Simulation summary

| Crystal | Theory | Remark | Rate per path of hopping in the second easiest direction (25 °C) [s⁻¹] | Rate per path of hopping in the second easiest direction (100 °C) [s⁻¹] | Rate per path of hopping in the second easiest direction (250 °C) [s⁻¹] | Rate per path of hopping in the second easiest direction (400 °C) [s⁻¹] |
|---|---|---|---|---|---|---|
| lone Os adatom on the bare (010) face of NiSi (space group No. 62 in the Pnma setting, b shortest) | transition-state theory on RPBE with r2SCAN+rVV10's prefactor | the same calculation in r2SCAN+rVV10 missed its lab check on barriers; probably depends on the cell's size; the thin slab distorts; the surface is metastable, as it has a lower form | 4.9e-27 | 3.4e-19 | 2.9e-10 | 2.6e-05 |